DFT (PBEsol) run on Mn2IrN (space group P-6m2) finished: E_form = -0.41 eV atom⁻¹